Simulation summary

Solute Rh atoms in Ti5Si3 (pentatitanium trisilicide) (P63/mcm) (Δμi ≤ 0 and vacancy E_f ≥ 0 as the only bounds on the rich limits, no limits from other compounds) was studied in PBEsol on r2SCAN geometries (remark: the same calculation in r2SCAN missed its lab check), where its Ti-rich equilibrium activation enthalpy of diffusion via V_Ti, with its most stable site as the zero of energy equals 6.46 eV and its Si-rich equilibrium activation enthalpy of diffusion via V_Ti, with its most stable site as the zero of energy equals 4.26 eV. Solute Sb atoms in RuTi (Pm-3m) (Δμi ≤ 0 and vacancy E_f ≥ 0 as the only bounds on the rich limits, no limits from other compounds) was studied in optB86b-vdW on r2SCAN geometries (remark: the same calculation in r2SCAN missed its lab check), where its Ru-rich equilibrium activation enthalpy of diffusion via V_Ti, with its most stable site as the zero of energy equals 4.36 eV and its Ti-rich equilibrium activation enthalpy of diffusion via V_Ti, with its most stable site as the zero of energy equals 6.46 eV.